Calculated properties

According to r²SCAN with HSE06 band edges, Nb on Al's site in ScAl7N8 (space group Cm) (an ordered alloy, on the 2a site with 4 N neighbours at a mean 1.91 Å) (remark: less sure for a partly filled d or f shell; a charge may not be stable; the host's gap may be too narrow) has a (-2/-1) defect level above the top of the valence band of 5.34 eV and a (-2/-1) defect level below the bottom of the conduction band of 0.00 eV.